Within B3LYP-D4/C-PCM with no outer waters, the aqueous [Bi(CH3N5)2(OH)2(H2O)]⁺ ion (roughly square pyramidal, singlet, ligand bound by 2 ring N, protonated at ring N ×2; ligand, in any protonation state: 5-aminotetrazolate) is found to have an O–H bond length for the most positively charged H of 0.970 Å, a vibrational zero-point energy of 471.3 kJ/mol and a CN(Bi) of 5.
Within B3LYP-D4/C-PCM with no outer waters, the aqueous [Mn(C2H8N2)(OH)(H2O)2]⁺ ion (distorted trigonal bipyramidal, sextet, ligand bound by 2 amine N; ligand, in any protonation state: ethylenediamine) is found to have an O–H bond length for the most positively charged H of 0.971 Å, a vibrational zero-point energy of 454.4 kJ/mol and a CN(Mn) of 5.
Within B3LYP-D4/C-PCM with no outer waters, the aqueous [In(C3H4N2)3(H2O)3]³⁺ ion (octahedral, singlet, ligand bound by 3 ring N, protonated at ring N ×3; ligand, in any protonation state: imidazole) is found to have an O–H bond length for the most positively charged H of 0.973 Å, a vibrational zero-point energy of 773.9 kJ/mol and a CN(In) of 6.
the aqueous [Cd(C2O4)2(H2O)2]²⁻ ion (distorted octahedral, singlet, ligand bound by 4 carboxyl O; ligand, in any protonation state: oxalate) was studied in B3LYP-D4/C-PCM with no outer waters, where its O–H bond length for the most positively charged H equals 0.971 Å, its vibrational zero-point energy equals 257.2 kJ/mol and its CN(Cd) equals 6.
the aqueous [Zr(C2O4)(OH)(H2O)4]⁺ ion (pentagonal bipyramidal, singlet, ligand bound by 2 carboxyl O; ligand, in any protonation state: oxalate) was studied in B3LYP-D4/C-PCM with no outer waters, where its O–H bond length for the most positively charged H equals 0.972 Å, its vibrational zero-point energy equals 358.3 kJ/mol and its CN(Zr) equals 7.
aqueous [Mo(C6H4O2)(H2O)4]⁺ (octahedral, quartet, ligand bound by 2 phenolic O; ligand, in any protonation state: catecholate) was studied in B3LYP-D4/C-PCM with no outer waters (remark: a structure keeps a stray imaginary mode), where its O–H bond length for the most positively charged H equals 0.973 Å, its vibrational zero-point energy equals 487.5 kJ/mol and its CN(Mo) equals 6.
Within B3LYP-D4/C-PCM with no outer waters, the aqueous species Au(SO4)2(H2O)2⁻ (square planar, singlet, ligand bound by 2 sulfuryl O; ligand, in any protonation state: sulfate) is found to have an O–H bond length for the most positively charged H of 0.977 Å, a vibrational zero-point energy of 225.3 kJ/mol and a CN(Au) of 4.
Within B3LYP-D4/C-PCM with no outer waters, [Ti(C6H5O3)(OH)(H2O)3]2+ in water (distorted octahedral, singlet, ligand bound by 1 carbonyl O and 1 phenolic O; ligand, in any protonation state: maltolate) is found to have an O–H bond length for the most positively charged H of 0.973 Å, a vibrational zero-point energy of 498.3 kJ/mol and a CN(Ti) of 6.
the aqueous [Ba(H2PO4)(H2O)8]⁺ ion (capped square antiprismatic, singlet, ligand bound by 1 phosphoryl O, protonated at phosphoryl O ×2; ligand, in any protonation state: phosphate) was studied in B3LYP-D4/C-PCM with no outer waters, where its O–H bond length for the most positively charged H equals 0.973 Å, its vibrational zero-point energy equals 594.4 kJ/mol and its CN(Ba) equals 9.
Within B3LYP-D4/C-PCM with no outer waters, aqueous [Ni(C3H4N2)3(H2O)3]²⁺ (octahedral, triplet, ligand bound by 3 ring N, protonated at ring N ×3; ligand, in any protonation state: imidazole) is found to have an O–H bond length for the most positively charged H of 0.971 Å, a vibrational zero-point energy of 772.3 kJ/mol and a CN(Ni) of 6.
the [Ba(C2H4NO2)(OH)(H2O)6] species in an aqueous medium (distorted dodecahedral, singlet, ligand bound by 1 carboxyl O; ligand, in any protonation state: glycinate) was studied in B3LYP-D4/C-PCM with no outer waters, where its O–H bond length for the most positively charged H equals 0.970 Å, its vibrational zero-point energy equals 581.9 kJ/mol and its CN(Ba) equals 8.
Within B3LYP-D4/C-PCM with no outer waters, the aqueous [Pd(C2H6NO)(H2O)2]⁺ ion (square planar, singlet, ligand bound by 1 alcohol O and 1 amine N; ligand, in any protonation state: ethanolamine) is found to have an O–H bond length for the most positively charged H of 0.973 Å, a vibrational zero-point energy of 368.7 kJ/mol and a CN(Pd) of 4.
Within B3LYP-D4/C-PCM with no outer waters, the aqueous [Ce(C7H3NO4)(H2O)6]⁺ ion (capped square antiprismatic, doublet, ligand bound by 2 carboxyl O and 1 ring N; ligand, in any protonation state: dipicolinate) is found to have an O–H bond length for the most positively charged H of 0.970 Å, a vibrational zero-point energy of 619.7 kJ/mol and a CN(Ce) of 9.